r²SCAN+rVV10 run on monoclinic HfO2(-111) hydroxylated to 2.3 bridged and 2.3 terminal OH groups/nm², surface Hf atom (bonded to 6 O, and to Se of the adsorbate; 1.8 Å below the adsorbate-free surface's top heavy atom) beside intact adsorbed H2Se, adsorption density 0.76 nm⁻² (remark: at best metastable, as a reacted form is lower) finished: shortest Hf–O bond = 2.03 Å, length of the longest hafnium–oxygen bond = 2.24 Å, Hf(surface)-Se(adsorbate) bond distance = 3.03 Å